- orthorhombic La2PtNiZn4 (Amm2): SevenNet-l3i5 (machine-learned potential) formation energy from the elements -0.56 eV per atom
- Cs2AgI (P4/mmm): rVV10 (remark: doubtful: it includes the strain energy of another functional's geometry) formation energy from the elements -0.93 eV per atom
- HfAu (P4/nmm): RPA@r²SCAN (remark: doubtful: it includes the strain energy of another functional's geometry) formation energy from the elements -0.53 eV per atom
- monoclinic ordered Ba1.5Sr0.5HfSe3S (C2): MACE-MPA-0 (machine-learned potential) formation energy from the elements -1.76 eV per atom
- orthorhombic Mo2PtRh (Cmmm): LDA formation energy from the elements -0.27 eV per atom
- rhombohedral MgHf2C (R-3m): optB88-vdW formation energy from the elements -0.55 eV per atom
- cubic AuCu4Sb (F-43m): r²SCAN+SOC formation energy from the elements 0.09 eV per atom
- hexagonal YIr3B2 (P6/mmm): PBEsol formation energy from the elements -0.70 eV per atom
- hexagonal TaNiSi (P-6m2): RPA@r²SCAN formation energy from the elements -0.48 eV per atom
- trigonal Hg4SnPb3S4 (P3m1): PET-OMAD-S (machine-learned potential) formation energy from the elements -0.25 eV per atom
- tetragonal CaY2SbN (P4/mmm): r2SCAN formation energy from the elements -1.20 eV per atom
- trigonal ordered W0.5Mo0.5SiC2 (P3m1): r2SCAN formation energy from the elements 0.12 eV per atom
- Sc3Pd2Zn3Si (P-62m): PET-OMAD-S (machine-learned potential) formation energy from the elements -0.66 eV per atom
- monoclinic SrZrP2O8 (C2/m): rMS-RPBEl formation energy from the elements -2.74 eV per atom
- tetragonal CsRbSe (P4/nmm): MS-B86bl formation energy from the elements -1.05 eV per atom
- triclinic Zr3MoS4Se2Te2 (P1): MS0 (remark: doubtful: it includes the strain energy of another functional's geometry) formation energy from the elements -1.06 eV per atom